We ran LAK on r2SCAN geometries on a hydroxyl's O at an O vacancy holding two H (charge +2) in amorphous ternary oxide containing indium and zinc in a mole ratio of 1 to 5 (remark: such values missed their lab check; a learned potential made the glass; some sites include a lasting rearrangement of the glass) and found that its mean abs(C_Q) of ¹⁷O over 6 sites is 5.15 MHz, its smallest magnitude of C_Q = e²qQ/h for ¹⁷O among 6 sites is 3.47 MHz, its highest absolute value of C_Q(¹⁷O) across 6 sites is 6.80 MHz and its 1σ scatter of absolute ¹⁷O C_Q values over 6 sites is 1.09 MHz.
We ran HSE06 on r2SCAN geometries on a hydroxyl's O at interstitial H (charge -1; with two electrons trapped on metals) in a-InGaZnO4 model prepared by cooling at 270 K/ps (remark: such values missed their lab check; a learned potential made the glass; some sites may ionize in a larger cell; some sites aren't minima in HSE06; most sites include a lasting rearrangement of the glass; most sites are probably less stable than at charge +1) and found that its mean magnitude of the ¹⁷O quadrupolar coupling constant C_Q over the 6 sites coordinated by 2 In and 1 Zn is 4.80 MHz and its mean magnitude of the ¹⁷O quadrupolar coupling constant C_Q over the 5 sites coordinated by 1 In and 2 Zn is 5.68 MHz.
We ran r2SCAN meta-GGA on the O atom (of those within 4 Å) whose 1s level changes most at an O vacancy holding one H (charge +1) in amorphous InGaZnO_x (In/Ga/Zn molar ratio 1/3/2) (remark: such values missed their lab check; a learned potential made the glass; some sites include a lasting rearrangement of the glass) and found that its mean magnitude of the ¹⁷O quadrupolar coupling constant C_Q over the 3 sites coordinated by 1 In and 2 Ga is 5.11 MHz and its size of the quadrupole coupling C_Q of ¹⁷O, mean over the 3 sites where it's bonded to 1 In, 2 Ga and 1 Zn is 3.15 MHz.
When the O atom (of those within 4 Å) whose 1s level changes most at an O vacancy holding one H (charge +1) in amorphous In2O3 is calculated with LAK on r2SCAN geometries (remark: such values missed their lab check; a learned potential made the glass; some sites include a lasting rearrangement of the glass), the mean abs(C_Q) of ¹⁷O over 21 sites is 3.24 MHz, the smallest magnitude of C_Q = e²qQ/h for ¹⁷O among 21 sites is 0.98 MHz, the highest absolute value of C_Q(¹⁷O) across 21 sites is 5.62 MHz, the 1σ scatter of absolute ¹⁷O C_Q values over 21 sites is 1.45 MHz, the ⟨abs(C_Q)⟩ of ¹⁷O over 10 sites bonded to 3 In is 4.58 MHz and the ⟨abs(C_Q)⟩ of ¹⁷O over 11 sites bonded to 4 In is 2.02 MHz.
When the O atom (of those within 4 Å) whose 1s level changes most at interstitial H (charge -1) in amorphous ternary oxide containing indium and gallium in a mole ratio of 2 to 1 is calculated with r2SCAN meta-GGA (remark: such values missed their lab check; a learned potential made the glass; some sites aren't minima in HSE06; some sites include a lasting rearrangement of the glass; most sites probably have a lower form), the ⟨abs(C_Q)⟩ of ¹⁷O over 6 sites bonded to 3 In is 5.65 MHz, the mean magnitude of the ¹⁷O quadrupolar coupling constant C_Q over the 6 sites coordinated by 3 In and 1 Ga is 2.34 MHz and the ⟨abs(C_Q)⟩ of ¹⁷O over 4 sites bonded to 4 In is 2.85 MHz.
We ran LAK on r2SCAN geometries on a hydroxyl's O at an O vacancy holding two H (charge +2) in amorphous InGaZnO_x (In/Ga/Zn molar ratio 3/1/1) (remark: such values missed their lab check; a learned potential made the glass; some sites include a lasting rearrangement of the glass) and found that its mean abs(C_Q) of ¹⁷O over 8 sites is 5.53 MHz, its smallest magnitude of C_Q = e²qQ/h for ¹⁷O among 8 sites is 3.91 MHz, its highest absolute value of C_Q(¹⁷O) across 8 sites is 6.36 MHz and its 1σ scatter of absolute ¹⁷O C_Q values over 8 sites is 0.81 MHz.
When a hydroxyl's O at an O vacancy holding two H (charge +2) in amorphous InGaZnO_x (In/Ga/Zn molar ratio 2/3/1) is calculated with r2SCAN meta-GGA (remark: such values missed their lab check; a learned potential made the glass; some sites include a lasting rearrangement of the glass), the mean abs(C_Q) of ¹⁷O over 8 sites is 5.97 MHz, the smallest magnitude of C_Q = e²qQ/h for ¹⁷O among 8 sites is 4.87 MHz, the highest absolute value of C_Q(¹⁷O) across 8 sites is 7.32 MHz and the 1σ scatter of absolute ¹⁷O C_Q values over 8 sites is 0.77 MHz.
We ran HSE06 on r2SCAN geometries on the O atom (of those within 4 Å) whose 1s level changes most at an O vacancy holding two H (charge 0) in amorphous InGaZnO_x (In/Ga/Zn molar ratio 1/2/1) (remark: such values missed their lab check; a learned potential made the glass; some sites include a lasting rearrangement of the glass) and found that its mean abs(C_Q) of ¹⁷O over 8 sites is 4.20 MHz, its smallest magnitude of C_Q = e²qQ/h for ¹⁷O among 8 sites is 2.01 MHz, its highest absolute value of C_Q(¹⁷O) across 8 sites is 6.09 MHz and its 1σ scatter of absolute ¹⁷O C_Q values over 8 sites is 1.55 MHz.
We ran r2SCAN meta-GGA on a hydroxyl's O at interstitial H (charge -1; with two electrons trapped on metals) in amorphous Ga-Zn oxide (Ga:Zn = 1:1) (remark: such values missed their lab check; a learned potential made the glass; some sites may ionize in a larger cell; most sites include a lasting rearrangement of the glass) and found that its mean abs(C_Q) of ¹⁷O over 33 sites is 5.54 MHz, its smallest magnitude of C_Q = e²qQ/h for ¹⁷O among 33 sites is 2.77 MHz, its highest absolute value of C_Q(¹⁷O) across 33 sites is 7.21 MHz, its 1σ scatter of absolute ¹⁷O C_Q values over 33 sites is 1.27 MHz, its mean magnitude of the ¹⁷O quadrupolar coupling constant C_Q over the 12 sites coordinated by 1 Ga and 1 Zn is 6.15 MHz and its mean magnitude of the ¹⁷O quadrupolar coupling constant C_Q over the 8 sites coordinated by 1 Ga and 2 Zn is 5.15 MHz.
We ran LAK on r2SCAN geometries on the O atom (of those within 4 Å) whose 1s level changes most at an O vacancy (charge +2) in amorphous In-Zn oxide (In:Zn = 1:2) (remark: such values missed their lab check; a learned potential made the glass; some sites aren't minima in HSE06; some sites include a lasting rearrangement of the glass) and found that its mean magnitude of the ¹⁷O quadrupolar coupling constant C_Q over the 10 sites coordinated by 1 In and 3 Zn is 2.68 MHz and its ⟨abs(C_Q)⟩ of ¹⁷O over 5 sites bonded to 4 Zn is 2.88 MHz.
We ran HSE06 on r2SCAN geometries on the O atom (of those within 4 Å) whose 1s level changes most at an O vacancy holding one H (charge +1) in amorphous ternary oxide containing indium and gallium in a mole ratio of 1 to 2 (remark: such values missed their lab check; a learned potential made the glass; some sites aren't minima in HSE06; some sites include a lasting rearrangement of the glass) and found that its mean abs(C_Q) of ¹⁷O over 24 sites is 5.02 MHz, its smallest magnitude of C_Q = e²qQ/h for ¹⁷O among 24 sites is 2.27 MHz, its highest absolute value of C_Q(¹⁷O) across 24 sites is 6.92 MHz, its 1σ scatter of absolute ¹⁷O C_Q values over 24 sites is 1.34 MHz, its ⟨abs(C_Q)⟩ of ¹⁷O over 6 sites bonded to 3 Ga is 5.66 MHz and its mean magnitude of the ¹⁷O quadrupolar coupling constant C_Q over the 3 sites coordinated by 2 In and 1 Ga is 5.78 MHz.
We ran HSE06 on r2SCAN geometries on a hydroxyl's O at interstitial H (charge -1; with two electrons trapped on metals) in amorphous ternary oxide containing indium and zinc in a mole ratio of 1 to 3 (remark: such values missed their lab check; a learned potential made the glass; most sites may ionize in a larger cell; most sites include a lasting rearrangement of the glass; most sites are probably less stable than at charge +1) and found that its mean abs(C_Q) of ¹⁷O over 29 sites is 5.09 MHz, its smallest magnitude of C_Q = e²qQ/h for ¹⁷O among 29 sites is 2.01 MHz, its highest absolute value of C_Q(¹⁷O) across 29 sites is 7.14 MHz, its 1σ scatter of absolute ¹⁷O C_Q values over 29 sites is 1.32 MHz, its mean magnitude of the ¹⁷O quadrupolar coupling constant C_Q over the 3 sites coordinated by 2 In and 1 Zn is 4.58 MHz and its mean magnitude of the ¹⁷O quadrupolar coupling constant C_Q over the 14 sites coordinated by 1 In and 2 Zn is 4.87 MHz.
When the O atom (of those within 4 Å) whose 1s level changes most at an O vacancy (charge +2) in amorphous Ga-Zn oxide (Ga:Zn = 2:1) is calculated with HSE06 on r2SCAN geometries (remark: such values missed their lab check; a learned potential made the glass; some sites include a lasting rearrangement of the glass), the mean abs(C_Q) of ¹⁷O over 34 sites is 5.15 MHz, the smallest magnitude of C_Q = e²qQ/h for ¹⁷O among 34 sites is 2.36 MHz, the highest absolute value of C_Q(¹⁷O) across 34 sites is 7.48 MHz, the 1σ scatter of absolute ¹⁷O C_Q values over 34 sites is 1.30 MHz, the mean magnitude of the ¹⁷O quadrupolar coupling constant C_Q over the 14 sites coordinated by 2 Ga and 1 Zn is 5.48 MHz and the mean magnitude of the ¹⁷O quadrupolar coupling constant C_Q over the 3 sites coordinated by 2 Ga and 2 Zn is 2.72 MHz.
We ran HSE06 on r2SCAN geometries on the O atom (of those within 4 Å) whose 1s level changes most at interstitial H (charge -1) in amorphous In-Ga-Zn oxide (In:Ga:Zn = 4:1:1) (remark: such values missed their lab check; a learned potential made the glass; some sites aren't minima in HSE06; some sites include a lasting rearrangement of the glass; most sites probably have a lower form) and found that its mean magnitude of the ¹⁷O quadrupolar coupling constant C_Q over the 4 sites coordinated by 2 In and 1 Zn is 3.84 MHz, its ⟨abs(C_Q)⟩ of ¹⁷O over 3 sites bonded to 3 In is 5.62 MHz, its ⟨abs(C_Q)⟩ of ¹⁷O over 4 sites bonded to 4 In is 2.59 MHz and its mean magnitude of the ¹⁷O quadrupolar coupling constant C_Q over the 3 sites coordinated by 1 In and 2 Ga is 5.91 MHz.
When the O atom (of those within 4 Å) whose 1s level changes most at an O vacancy holding one H (charge -1; with two electrons trapped on metals) in amorphous InGaZnO_x (In/Ga/Zn molar ratio 1/3/6) is calculated with HSE06 on r2SCAN geometries (remark: such values missed their lab check; a learned potential made the glass; some sites may ionize in a larger cell; some sites aren't minima in HSE06; some sites include a lasting rearrangement of the glass; most sites are probably less stable than at charge +1), the mean magnitude of the ¹⁷O quadrupolar coupling constant C_Q over the 3 sites coordinated by 1 Ga and 3 Zn is 1.83 MHz, the size of the quadrupole coupling C_Q of ¹⁷O, mean over the 3 sites where it's bonded to 1 In, 1 Ga and 2 Zn is 2.69 MHz and the ⟨abs(C_Q)⟩ of ¹⁷O over 5 sites bonded to 4 Zn is 2.74 MHz.